At the GLLB-SC level, ethanedinitrile (C2N2) in Pbca (at 2 gigapascals) shows a calculated smallest valence-to-conduction band gap at the same k-point of 6.735 eV.
At the PBEsol level, Pb1 Se3 Zr1 in Amm2 shows an enthalpy of formation of -0.8 eV atom⁻¹.
According to r2SCAN, Fe1 Ga1 Pt2 in I4/mmm ([001] axis strained uniaxially by -1%) has a net spin moment of 0.9 μB/atom.
According to PBEsol, PbCrF4 in C2/m (remark: without LO-TO splitting) has a highest Γ-point phonon frequency of 458 1/cm.
At the HSE06 level, RuGaCl6 in R-3 shows a bulk modulus B0 of 43 GPa.
At the PBEsol level, iridium dinitride (IrN2) in P21/c (under biaxial strain of -0.75% in the (100) plane) shows a CBM effective mass of 1.49 m₀.
According to r2SCAN, Ir1 Ni1 Pt2 Si4 in Pm has an enthalpy of formation of -0.7 eV atom⁻¹.
According to r2SCAN, Ga1 Ta2 in I4/mmm has an average volume per atom of 17 Å3/atom.
According to r2SCAN, Ir1 Ni3 V4 in R-3m (remark: doubtful) has a net spin moment of 0.3 μB/atom.
According to HSE12, Hf3 Te2 in I4/mmm (+2.4% (001) biaxial strain, out-of-plane dimension fixed) has a calculated electronic band gap of 0.0 eV.
According to RS-DDH+SOC, C6H12Te2 in P-1 (same cell size and shape as C6H12Se2) has a calculated smallest valence-to-conduction band gap at the same k-point of 2.685 eV.
At the r2SCAN level, Co1 Fe4 Si2 in R-3m shows a density of electronic states g(E) within roughly 0.2 eV on either side of the Fermi level of 0.398 states/eV per atom, an electron spin polarization in an energy window around EF of 15.97 % and a maximum local spin moment of 2.514 μ_B.